Calculated properties

HSE06 gives Ti₃Rh(001) (Cmcm, orthorhombic) (thickness t = 17.5 Å) an average DOS within approximately ±0.2 eV of the Fermi level of 0.522 states/eV per atom.
r²SCAN+D3(BJ) gives a 2D slab of HfTaS₂Se₂ (C2/m, monoclinic) (4 layers thick) an average DOS within approximately ±0.2 eV of the Fermi level of 0.387 states/eV per atom.
vdW-DF-cx predicts that ScIrSn(101̄0) (P6̄2m, hexagonal) (thickness t = 19.5 Å) has an average DOS within approximately ±0.2 eV of the Fermi level of 0.582 states/eV per atom.
PBEsol predicts that the (110) surface of ScZr2Bi (Cmcm) (8.3 Å film) has an average DOS within approximately ±0.2 eV of the Fermi level of 1.335 states/eV per atom.
BEEF-vdW predicts that Ti₂Mo₂Rh(110) (I4/mmm, tetragonal) (thickness t = 4.4 Å) has an average DOS within approximately ±0.2 eV of the Fermi level of 1.340 states/eV per atom.
PBEsol gives the (11-20) surface of ZrAuCu (P-6m2) (11.2 Å film) an average DOS within approximately ±0.2 eV of the Fermi level of 0.923 states/eV per atom.
vdW-DF-cx gives a (0001) thin film of La₂Pt₆Zn (thickness ≈ 12 Å, indices referred to the ordered cell) an average DOS within approximately ±0.2 eV of the Fermi level of 0.254 states/eV per atom.
HSE06 predicts that the (10-10) surface of BaIrRh2In4 (R-3m) (5.2 Å film) has an average DOS within approximately ±0.2 eV of the Fermi level of 0.338 states/eV per atom.
LDA gives Zr₂ZnSi(010) (Amm2, orthorhombic) (thickness t = 3.8 Å) an average DOS within approximately ±0.2 eV of the Fermi level of 1.034 states/eV per atom.
MS1 gives a (110) thin film of PtAuGa₂ (roughly 9 angstroms thick, using the ordered phase's crystallographic axes, outermost gallium atoms replaced by indium) (remark: doubtful) an average DOS within approximately ±0.2 eV of the Fermi level of 0.488 states/eV per atom.
r2SCAN gives the (110) surface of Li2PtAl (F-43m) (6.4 Å film) an average DOS within approximately ±0.2 eV of the Fermi level of 0.391 states/eV per atom.
r2SCAN gives the (10-10) surface of Nb2NiAl3 (P63/mmc) (8.9 Å film) an average DOS within approximately ±0.2 eV of the Fermi level of 0.587 states/eV per atom.
vdW-DF-cx gives YPt2Al (P63/mmc) an average DOS within approximately ±0.2 eV of the Fermi level of 0.497 states/eV per atom.
r2SCAN gives CaLa₂Cu₂O₆(101) (I4/mmm, tetragonal) (thickness t = 3.7 Å) an average DOS within approximately ±0.2 eV of the Fermi level of 0.414 states/eV per atom.
HSE06 predicts that SrZnGa(010) (Imm2, orthorhombic) (thickness t = 11.3 Å) (remark: doubtful) has an average DOS within approximately ±0.2 eV of the Fermi level of 0.329 states/eV per atom.
r2SCAN predicts that Ti₃Mo₂(0001) (R3̄m, rhombohedral) (thickness t = 4.6 Å) has an average DOS within approximately ±0.2 eV of the Fermi level of 1.472 states/eV per atom.